Relaxed structures from a DFT study of the fcc Al(111) / 7 atomic planes of N-terminated rock-salt TaN(111) / fcc Al(111) junction

They can include metastable forms and reference structures, such as a clean host or a free molecule. Learned potentials proposed many of the starting structures, and made any amorphous part.

The stack (Al154N52Ta39), relaxed in r2SCAN under constraints:
245
Lattice="11.2688 0 0 -5.6344 9.7591 0 0 0 43" pbc="T T F"
Al -1.084 2.127 6.5
Al 1.734 2.127 6.5
Al 4.551 2.127 6.5
Al 7.368 2.127 6.5
Al -2.492 4.567 6.5
Al 0.325 4.567 6.5
Al 3.142 4.567 6.5
Al 5.959 4.567 6.5
Al -3.901 7.007 6.5
Al -1.084 7.007 6.5
Al 1.734 7.007 6.5
Al 4.551 7.007 6.5
Al -5.309 9.446 6.5
Al -2.492 9.446 6.5
Al 0.325 9.446 6.5
Al 3.142 9.446 6.5
Al 0.325 1.314 8.811
Al 3.142 1.314 8.811
Al 5.959 1.314 8.811
Al 8.777 1.314 8.811
Al -1.084 3.753 8.811
Al 1.734 3.753 8.811
Al 4.551 3.753 8.811
Al 7.368 3.753 8.811
Al -2.492 6.193 8.811
Al 0.325 6.193 8.811
Al 3.142 6.193 8.811
Al 5.959 6.193 8.811
Al -3.901 8.633 8.811
Al -1.084 8.633 8.811
Al 1.734 8.633 8.811
Al 4.551 8.633 8.811
Al 1.752 0.495 11.054
Al 4.571 0.522 11.085
Al 7.373 0.498 11.106
Al 10.182 0.472 11.079
Al 0.275 2.944 11.069
Al 8.758 2.927 11.128
Al 3.126 2.973 11.054
Al 5.957 2.967 11.11
Al -1.094 5.386 11.131
Al 1.706 5.396 11.095
Al 4.55 5.394 11.11
Al 7.374 5.381 11.136
Al -2.468 7.827 11.117
Al 0.33 7.826 11.113
Al 3.138 7.811 11.096
Al 5.977 7.801 11.09
Al 1.656 2.158 13.237
Al -5.187 9.384 13.324
Al -1.109 1.977 13.398
Al 7.327 2.128 13.446
Al 4.477 2.251 13.359
Al 0.207 4.507 13.43
Al 3.051 4.608 13.389
Al 4.606 6.99 13.435
Al 3.205 9.35 13.443
Al 0.357 9.524 13.444
Al -2.401 9.569 13.385
Al -2.509 4.501 13.505
Al 5.937 4.619 13.495
Al -3.782 7.028 13.478
Al 1.711 6.979 13.507
Al -1.045 7.067 13.5
Al 10.889 0.173 15.744
Al 8.07 0.771 15.701
Al 5.212 1.261 15.683
Al 2.318 1.902 15.739
Al -1.035 3.214 15.699
Al 7.212 3.664 15.695
Al 4.274 4.084 15.694
Al 1.444 5.069 15.662
Al -2.128 6.024 15.72
Al 6.103 6.511 15.71
Al 3.285 7.541 15.695
Al 0.326 8.051 15.653
Al -3.241 8.775 15.727
N 5.041 1.368 17.539
N -1.066 2.937 17.536
N 4.154 4.318 17.546
N 1.149 5.058 17.495
N 3.306 7.374 17.542
N 0.297 8.158 17.496
N -2.789 8.882 17.533
N 8.062 0.678 17.554
N 2.008 2.083 17.568
N 7.137 3.658 17.555
N -1.919 5.936 17.567
N 6.248 6.619 17.561
N 5.425 9.649 17.575
Ta -0.051 6.403 18.605
Ta 6.781 1.912 18.726
Ta 3.734 2.565 18.744
Ta 0.678 3.32 18.691
Ta -2.385 4.181 18.704
Ta 5.819 4.898 18.732
Ta 2.863 5.62 18.701
Ta -3.281 7.158 18.723
Ta 2.062 8.657 18.703
Ta -1.044 9.366 18.662
Ta 1.506 0.357 18.765
Ta 9.789 1.133 18.751
Ta 5.013 7.918 18.758
N 8.098 0.558 20.133
N 5.209 1.212 20.062
N 1.853 2.096 20.142
N -1.002 2.833 20.067
N 7.088 3.833 20.087
N 3.963 4.274 20.098
N 1.23 4.894 20.071
N 3.311 7.5 20.114
N 0.406 8.357 20.054
N -2.893 8.822 20.077
N -2.402 5.851 20.16
N 6.273 6.702 20.151
N 5.442 9.629 20.233
Ta 8.426 2.481 21.049
Ta -0.735 4.775 20.971
Ta 1.491 6.783 21.039
Ta -1.374 7.554 20.958
Ta 3.339 0.833 21.074
Ta 5.376 3.057 21.134
Ta 4.479 6.044 21.15
Ta 6.454 0.117 21.545
Ta 2.245 3.641 21.617
Ta 7.432 5.516 21.626
Ta 3.799 9.24 21.643
Ta 0.317 1.524 21.673
Ta -4.623 8.29 21.662
N 1.91 0.278 22.448
N 9.551 1.447 22.412
N 0.295 3.599 22.357
N 8.86 4.141 22.446
N -0.204 6.353 22.394
N -2.871 7.238 22.383
N -1.018 9.283 22.432
N 6.744 1.997 22.487
N 3.815 2.46 22.501
N 5.641 4.732 22.52
N 2.734 5.555 22.477
N 1.969 8.363 22.488
N 4.771 7.601 22.57
Ta -1.952 5.829 23.842
Ta 7.998 0.569 23.87
Ta 5.023 1.254 23.895
Ta 2.102 1.862 23.905
Ta -1.075 2.867 23.864
Ta 7.128 3.588 23.898
Ta 4.039 4.262 23.903
Ta 1.017 5.043 23.856
Ta 6.077 6.462 23.934
Ta 3.124 7.206 23.938
Ta 0.222 8.023 23.86
Ta -2.735 8.748 23.888
Ta 5.372 9.4 24.087
N 9.784 1.079 24.989
N 0.696 3.208 24.966
N 8.853 4.101 25.044
N -0.242 6.307 25.041
N -3.335 7.006 24.994
N 1.493 0.154 25.063
N 6.757 1.849 25.065
N 3.747 2.534 25.083
N 5.815 4.727 25.087
N 2.721 5.458 25.083
N 1.919 8.601 25.065
N -1.014 9.277 25.068
N 4.807 7.771 25.154
Al 9.836 1.178 26.847
Al 0.835 2.974 26.815
Al -3.194 6.848 26.84
Al 6.951 2.095 26.902
Al 3.847 2.501 26.92
Al -2.07 4.048 26.874
Al 5.707 4.865 26.925
Al 2.668 5.308 26.919
Al -0.182 6.442 26.883
Al 1.754 8.928 26.896
Al -1.258 9.239 26.901
Al -4.302 9.672 26.913
Al 4.472 7.798 26.985
Al 4.036 0.967 29.135
Al 5.453 3.317 29.114
Al 2.578 3.448 29.103
Al -1.652 5.809 29.07
Al 1.218 5.817 29.134
Al 6.885 5.848 29.115
Al 4.136 5.851 29.106
Al -0.107 8.218 29.095
Al -2.961 8.35 29.081
Al 6.874 0.831 29.213
Al 1.201 1.09 29.242
Al 8.184 3.32 29.211
Al -0.31 3.414 29.186
Al 2.744 8.204 29.235
Al 5.58 8.361 29.259
Al 9.661 0.919 29.427
Al -1.582 7.46 31.445
Al 5.447 0.121 31.481
Al 2.657 0.154 31.475
Al 1.232 2.616 31.519
Al 4.041 2.586 31.483
Al 6.839 2.567 31.514
Al 9.661 2.603 31.546
Al -0.192 5.028 31.474
Al 2.644 5.02 31.483
Al 5.456 5.012 31.479
Al 8.261 5.029 31.473
Al 1.229 7.434 31.483
Al 4.076 7.441 31.512
Al 6.894 7.461 31.485
Al 8.249 0.105 31.558
Al 11.125 0.151 31.557
Al -0.177 1.769 33.786
Al 2.64 1.769 33.786
Al 5.457 1.769 33.786
Al 8.274 1.769 33.786
Al -1.586 4.209 33.786
Al 1.231 4.209 33.786
Al 4.048 4.209 33.786
Al 6.866 4.209 33.786
Al -2.995 6.648 33.786
Al -0.177 6.648 33.786
Al 2.64 6.648 33.786
Al 5.457 6.648 33.786
Al -4.403 9.088 33.786
Al -1.586 9.088 33.786
Al 1.231 9.088 33.786
Al 4.048 9.088 33.786
Al 1.231 0.956 36.097
Al 4.048 0.956 36.097
Al 6.866 0.956 36.097
Al 9.683 0.956 36.097
Al -0.177 3.395 36.097
Al 2.64 3.395 36.097
Al 5.457 3.395 36.097
Al 8.274 3.395 36.097
Al -1.586 5.835 36.097
Al 1.231 5.835 36.097
Al 4.048 5.835 36.097
Al 6.866 5.835 36.097
Al -2.995 8.275 36.097
Al -0.177 8.275 36.097
Al 2.64 8.275 36.097
Al 5.457 8.275 36.097

The stack (Al154N52Ta39), relaxed in r2SCAN under constraints:
245
Lattice="11.2688 0 0 -5.6344 9.7591 0 0 0 43" pbc="T T F"
Al -1.084 2.127 5.947
Al 1.734 2.127 5.947
Al 4.551 2.127 5.947
Al 7.368 2.127 5.947
Al -2.492 4.567 5.947
Al 0.325 4.567 5.947
Al 3.142 4.567 5.947
Al 5.959 4.567 5.947
Al -3.901 7.007 5.947
Al -1.084 7.007 5.947
Al 1.734 7.007 5.947
Al 4.551 7.007 5.947
Al -5.309 9.446 5.947
Al -2.492 9.446 5.947
Al 0.325 9.446 5.947
Al 3.142 9.446 5.947
Al 0.325 1.314 8.258
Al 3.142 1.314 8.258
Al 5.959 1.314 8.258
Al 8.777 1.314 8.258
Al -1.084 3.753 8.258
Al 1.734 3.753 8.258
Al 4.551 3.753 8.258
Al 7.368 3.753 8.258
Al -2.492 6.193 8.258
Al 0.325 6.193 8.258
Al 3.142 6.193 8.258
Al 5.959 6.193 8.258
Al -3.901 8.633 8.258
Al -1.084 8.633 8.258
Al 1.734 8.633 8.258
Al 4.551 8.633 8.258
Al 1.75 0.478 10.48
Al 4.585 0.527 10.513
Al 10.182 0.467 10.532
Al 0.28 2.934 10.496
Al 3.148 2.979 10.482
Al 1.706 5.401 10.542
Al 7.385 0.501 10.551
Al 8.759 2.925 10.578
Al 5.969 2.967 10.56
Al -1.102 5.375 10.577
Al 4.549 5.4 10.568
Al 7.371 5.385 10.602
Al -2.475 7.805 10.569
Al 0.331 7.822 10.564
Al 3.132 7.814 10.562
Al 5.969 7.801 10.556
Al 1.721 2.132 12.61
Al -1.073 1.992 12.828
Al 4.513 2.254 12.797
Al 3.032 4.609 12.835
Al -5.188 9.402 12.813
Al -2.391 9.527 12.765
Al 7.36 2.132 12.919
Al 0.224 4.495 12.851
Al -1.073 7.024 12.947
Al 4.565 7.002 12.919
Al 3.212 9.37 12.946
Al 0.373 9.533 12.873
Al -2.5 4.484 12.965
Al 5.898 4.616 12.967
Al -3.824 7.031 12.974
Al 1.664 6.976 12.984
Al 4.713 1.063 15.101
Al -2.292 6.031 15.146
Al 0.133 8.087 15.111
Al -3.402 8.92 15.114
Al 10.689 0.171 15.2
Al 7.745 0.649 15.161
Al 1.793 2.1 15.224
Al -1.039 3.179 15.173
Al 7.14 3.653 15.158
Al 4.116 4.033 15.192
Al 1.319 5.058 15.182
Al 5.984 6.445 15.181
Al 3.161 7.474 15.188
N 7.835 0.63 17.014
N 4.844 1.474 16.981
N -1.255 2.91 17.001
N 6.98 3.644 17.011
N 3.979 4.342 17.034
N 0.955 5.095 17.012
N -2.122 5.923 16.986
N 6.043 6.603 17.028
N 3.122 7.321 17.033
N 0.186 8.027 16.984
N -3.169 8.826 16.978
N 5.213 9.622 17.035
N 1.8 2.08 17.072
Ta -1.284 9.332 17.423
Ta 9.61 1.113 18.19
Ta 6.583 1.898 18.18
Ta 3.502 2.619 18.224
Ta 0.494 3.351 18.207
Ta 8.7 4.132 18.163
Ta 5.667 4.881 18.212
Ta 2.669 5.572 18.213
Ta -0.375 6.326 18.157
Ta -3.494 7.105 18.186
Ta 4.794 7.874 18.242
Ta 1.869 8.607 18.196
Ta 1.273 0.364 18.254
N -2.311 5.896 19.509
N 7.984 0.528 19.569
N 4.946 1.705 19.614
N 1.721 2.097 19.64
N -1.17 2.792 19.551
N 6.9 3.803 19.582
N 3.893 4.252 19.639
N 1.033 5.077 19.609
N 6.141 6.675 19.611
N 3.082 7.42 19.628
N 0.399 7.869 19.632
N -3.334 8.731 19.631
N 5.248 9.627 19.691
Ta -1.578 7.786 20.347
Ta 6.041 0.079 20.389
Ta 3.266 0.68 20.382
Ta 8.248 2.429 20.509
Ta -0.868 4.69 20.494
Ta 4.362 6.062 20.573
Ta 5.352 3.135 21.01
Ta 1.438 6.758 21.016
Ta 0.16 1.484 21.148
Ta 2.087 3.646 21.086
Ta 7.359 5.553 21.058
Ta -4.774 8.313 21.123
Ta 3.657 9.206 21.108
N -2.958 7.247 21.821
N 1.8 0.329 21.876
N 9.384 1.398 21.886
N 6.626 1.74 21.923
N 0.135 3.546 21.864
N 8.714 4.122 21.905
N -0.407 6.32 21.905
N -1.104 9.327 21.87
N 3.612 2.459 21.978
N 1.774 8.64 21.969
N 5.572 4.924 22.075
N 2.784 5.456 22.057
N 4.633 7.594 22.073
Ta 7.838 0.579 23.334
Ta 4.886 1.251 23.346
Ta -1.241 2.84 23.344
Ta -2.063 5.842 23.305
Ta 0.081 8.067 23.322
Ta -2.879 8.768 23.309
Ta 1.964 1.877 23.368
Ta 6.998 3.579 23.359
Ta 3.95 4.261 23.432
Ta 0.916 5.013 23.367
Ta 5.974 6.505 23.428
Ta 3.001 7.237 23.442
Ta 5.224 9.421 23.559
N -3.434 7.02 24.449
N 1.355 0.166 24.515
N 9.613 1.065 24.474
N 6.589 1.857 24.527
N 0.549 3.197 24.458
N 8.755 4.119 24.507
N -0.346 6.316 24.51
N -1.177 9.281 24.518
N 3.623 2.516 24.564
N 5.716 4.739 24.592
N 2.605 5.476 24.599
N 1.772 8.584 24.555
N 4.701 7.785 24.651
Al 9.581 1.193 26.327
Al 0.7 2.93 26.303
Al -2.194 4.079 26.342
Al -3.289 6.877 26.301
Al 6.762 2.108 26.366
Al 3.692 2.47 26.402
Al 5.63 4.878 26.424
Al 2.564 5.297 26.432
Al -0.279 6.459 26.355
Al 1.633 8.942 26.377
Al -1.399 9.24 26.354
Al -4.405 9.701 26.372
Al 4.369 7.852 26.477
Al 3.985 0.97 28.623
Al 5.373 3.325 28.591
Al 2.507 3.472 28.603
Al -1.725 5.827 28.551
Al 1.134 5.847 28.62
Al 4.07 5.877 28.579
Al 6.821 5.865 28.596
Al -0.181 8.25 28.553
Al -3.033 8.362 28.563
Al 6.825 0.856 28.699
Al 1.153 1.106 28.72
Al 8.116 3.329 28.692
Al -0.377 3.439 28.678
Al 2.671 8.23 28.711
Al 5.518 8.376 28.736
Al 9.625 0.936 28.914
Al -1.645 7.479 30.924
Al 5.388 0.139 30.963
Al 8.192 0.125 31.038
Al 2.596 0.172 30.959
Al 11.07 0.167 31.04
Al 1.167 2.635 31.001
Al 3.979 2.605 30.965
Al 6.776 2.586 30.995
Al 9.598 2.622 31.029
Al -0.257 5.049 30.96
Al 2.581 5.042 30.964
Al 5.393 5.031 30.959
Al 8.197 5.045 30.955
Al 1.163 7.456 30.959
Al 4.012 7.46 30.99
Al 6.83 7.479 30.969
Al -0.24 1.788 33.268
Al 2.577 1.788 33.268
Al 5.394 1.788 33.268
Al 8.211 1.788 33.268
Al -1.649 4.228 33.268
Al 1.168 4.228 33.268
Al 3.985 4.228 33.268
Al 6.803 4.228 33.268
Al -3.058 6.667 33.268
Al -0.24 6.667 33.268
Al 2.577 6.667 33.268
Al 5.394 6.667 33.268
Al -4.466 9.107 33.268
Al -1.649 9.107 33.268
Al 1.168 9.107 33.268
Al 3.985 9.107 33.268
Al 1.168 0.975 35.579
Al 3.985 0.975 35.579
Al 6.803 0.975 35.579
Al 9.62 0.975 35.579
Al -0.24 3.414 35.579
Al 2.577 3.414 35.579
Al 5.394 3.414 35.579
Al 8.211 3.414 35.579
Al -1.649 5.854 35.579
Al 1.168 5.854 35.579
Al 3.985 5.854 35.579
Al 6.803 5.854 35.579
Al -3.058 8.294 35.579
Al -0.24 8.294 35.579
Al 2.577 8.294 35.579
Al 5.394 8.294 35.579

The stack (Al154N52Ta39), relaxed in r2SCAN under constraints:
245
Lattice="11.2688 0 0 -5.6344 9.7591 0 0 0 43" pbc="T T F"
Al -1.084 2.127 6.5
Al 1.734 2.127 6.5
Al 4.551 2.127 6.5
Al 7.368 2.127 6.5
Al -2.492 4.567 6.5
Al 0.325 4.567 6.5
Al 3.142 4.567 6.5
Al 5.959 4.567 6.5
Al -3.901 7.007 6.5
Al -1.084 7.007 6.5
Al 1.734 7.007 6.5
Al 4.551 7.007 6.5
Al -5.309 9.446 6.5
Al -2.492 9.446 6.5
Al 0.325 9.446 6.5
Al 3.142 9.446 6.5
Al 0.325 1.314 8.811
Al 3.142 1.314 8.811
Al 5.959 1.314 8.811
Al 8.777 1.314 8.811
Al -1.084 3.753 8.811
Al 1.734 3.753 8.811
Al 4.551 3.753 8.811
Al 7.368 3.753 8.811
Al -2.492 6.193 8.811
Al 0.325 6.193 8.811
Al 3.142 6.193 8.811
Al 5.959 6.193 8.811
Al -3.901 8.633 8.811
Al -1.084 8.633 8.811
Al 1.734 8.633 8.811
Al 4.551 8.633 8.811
Al 1.756 0.483 11.043
Al 0.276 2.939 11.041
Al 3.154 2.977 11.036
Al 4.579 0.517 11.079
Al 7.377 0.496 11.111
Al 10.184 0.465 11.077
Al 8.755 2.925 11.122
Al 5.967 2.963 11.113
Al -1.108 5.385 11.123
Al 1.704 5.401 11.092
Al 4.552 5.405 11.115
Al 7.368 5.38 11.149
Al -2.473 7.819 11.123
Al 0.329 7.824 11.124
Al 3.134 7.815 11.114
Al 5.971 7.806 11.11
Al 1.712 2.168 13.161
Al -1.08 1.985 13.358
Al 4.52 2.248 13.359
Al 0.206 4.501 13.372
Al 3.048 4.621 13.366
Al -5.171 9.412 13.367
Al -2.396 9.554 13.385
Al 7.363 2.114 13.462
Al -2.508 4.479 13.508
Al 5.902 4.616 13.507
Al -3.827 7.035 13.497
Al -1.088 7.026 13.505
Al 1.654 6.966 13.534
Al 4.568 7.011 13.469
Al 3.208 9.373 13.48
Al 0.354 9.522 13.468
Al 10.688 0.116 15.738
Al 7.73 0.625 15.702
Al 4.716 1.028 15.693
Al 1.873 1.901 15.742
Al -1.015 3.139 15.698
Al 7.139 3.627 15.685
Al 4.136 3.928 15.681
Al 1.391 4.937 15.657
Al -2.324 6.013 15.693
Al 5.995 6.431 15.711
Al 3.15 7.509 15.711
Al 0.166 8.011 15.684
Al -3.335 8.796 15.726
N 7.862 0.62 17.546
N 4.857 1.286 17.536
N -1.23 2.86 17.523
N 6.978 3.59 17.526
N 3.984 4.253 17.505
N 0.999 5.037 17.475
N -2.127 5.883 17.54
N 3.102 7.307 17.544
N 0.107 8.038 17.538
N 1.828 2.007 17.581
N 6.077 6.564 17.551
N -2.978 8.805 17.552
N 5.237 9.569 17.561
Ta -0.309 6.223 18.51
Ta 9.611 1.06 18.727
Ta 6.576 1.855 18.714
Ta 3.546 2.527 18.738
Ta 0.516 3.245 18.707
Ta 8.711 4.085 18.698
Ta 5.638 4.819 18.706
Ta 2.721 5.536 18.697
Ta -3.491 7.083 18.716
Ta 1.866 8.594 18.71
Ta -1.227 9.315 18.681
Ta 1.317 0.296 18.759
Ta 4.808 7.835 18.761
N 7.923 0.555 20.13
N 5.001 1.37 20.102
N -1.113 2.75 20.067
N 6.878 3.713 20.069
N 3.872 4.25 20.064
N 1.095 4.853 20.068
N -2.519 5.804 20.14
N 3.151 7.364 20.118
N 0.245 8.467 20.123
N -3.159 8.707 20.091
N 1.754 2.052 20.158
N 6.052 6.624 20.152
N 5.275 9.588 20.22
Ta 1.297 6.789 20.944
Ta -1.53 7.539 20.933
Ta 3.208 0.708 21.018
Ta 8.312 2.472 21.027
Ta -0.861 4.709 20.964
Ta 5.223 3.271 21.435
Ta 4.391 5.881 21.428
Ta 6.271 0.137 21.55
Ta 2.209 3.669 21.623
Ta 7.22 5.378 21.556
Ta -4.754 8.241 21.623
Ta 3.66 9.226 21.613
Ta 0.16 1.501 21.654
N 9.388 1.429 22.404
N 0.203 3.558 22.353
N 8.752 4.121 22.439
N 2.488 5.647 22.421
N -0.352 6.336 22.366
N -3.062 7.147 22.371
N -1.194 9.246 22.43
N 1.723 0.264 22.455
N 6.638 1.98 22.529
N 3.626 2.299 22.455
N 1.813 8.429 22.48
N 4.657 7.644 22.604
N 5.358 4.739 22.96
Ta 0.899 5.036 23.832
Ta -2.049 5.827 23.814
Ta 0.079 8.021 23.845
Ta 7.888 0.601 23.883
Ta 4.902 1.215 23.887
Ta 1.979 1.883 23.886
Ta -1.19 2.837 23.859
Ta 7.052 3.599 23.944
Ta 2.975 7.283 23.924
Ta -2.874 8.723 23.869
Ta 6.008 6.479 23.994
Ta 5.307 9.368 24.032
Ta 4.031 4.314 24.601
N 9.669 1.059 24.974
N 0.6 3.208 24.968
N 8.795 4.086 25.042
N -0.363 6.3 25.023
N -3.416 7.002 25.002
N 1.392 0.144 25.064
N 6.61 1.838 25.091
N 3.643 2.401 25.109
N 2.535 5.568 25.104
N 1.77 8.614 25.062
N -1.154 9.251 25.059
N 4.647 7.78 25.168
N 5.938 4.781 25.324
Al 9.684 1.114 26.83
Al 0.706 2.955 26.823
Al -3.24 6.857 26.848
Al 6.825 2.09 26.93
Al -2.107 4.025 26.872
Al -0.281 6.452 26.868
Al 1.628 8.952 26.897
Al -1.386 9.231 26.895
Al -4.442 9.681 26.909
Al 3.719 2.557 26.977
Al 2.62 5.308 26.966
Al 4.338 7.877 27
Al 5.452 4.856 27.086
Al -1.743 5.838 29.085
Al 1.127 5.857 29.149
Al 6.794 5.896 29.141
Al -0.206 8.25 29.109
Al -3.064 8.38 29.094
Al 3.954 0.976 29.156
Al 1.118 1.118 29.25
Al 5.36 3.314 29.202
Al 8.088 3.361 29.211
Al -0.39 3.457 29.215
Al 2.475 3.48 29.166
Al 4.028 5.913 29.191
Al 6.788 0.86 29.261
Al 2.64 8.251 29.26
Al 5.481 8.393 29.28
Al 9.58 0.971 29.445
Al 2.563 0.183 31.502
Al 5.356 0.151 31.516
Al 3.945 2.611 31.52
Al 5.372 5.047 31.509
Al -0.282 5.066 31.506
Al 2.546 5.057 31.52
Al 8.171 5.063 31.493
Al -1.674 7.493 31.473
Al 1.135 7.471 31.514
Al 6.802 7.497 31.514
Al 8.167 0.145 31.591
Al 11.036 0.188 31.583
Al 1.135 2.642 31.555
Al 6.758 2.599 31.554
Al 9.571 2.639 31.575
Al 3.984 7.486 31.557
Al -0.269 1.806 33.818
Al 2.548 1.806 33.818
Al 5.365 1.806 33.818
Al 8.182 1.806 33.818
Al -1.678 4.246 33.818
Al 1.139 4.246 33.818
Al 3.956 4.246 33.818
Al 6.774 4.246 33.818
Al -3.087 6.685 33.818
Al -0.269 6.685 33.818
Al 2.548 6.685 33.818
Al 5.365 6.685 33.818
Al -4.495 9.125 33.818
Al -1.678 9.125 33.818
Al 1.139 9.125 33.818
Al 3.956 9.125 33.818
Al 1.139 0.993 36.129
Al 3.956 0.993 36.129
Al 6.774 0.993 36.129
Al 9.591 0.993 36.129
Al -0.269 3.432 36.129
Al 2.548 3.432 36.129
Al 5.365 3.432 36.129
Al 8.182 3.432 36.129
Al -1.678 5.872 36.129
Al 1.139 5.872 36.129
Al 3.956 5.872 36.129
Al 6.774 5.872 36.129
Al -3.087 8.312 36.129
Al -0.269 8.312 36.129
Al 2.548 8.312 36.129
Al 5.365 8.312 36.129
